DFT results

DFT (r2SCAN) run on VLiTe2 in P6_3/mmc, #194 finished: electron effective mass m* = 0.95 m0